Simulation summary

SCAN gives H2TeO4 (space group P212121) a calculated E_g^dir of 2.240 eV. HSE06@PBE gives BiGaO₃ (space group R3c) (under biaxial strain of -1.5% in the (0001) plane) a calculated E_g^dir of 4.614 eV.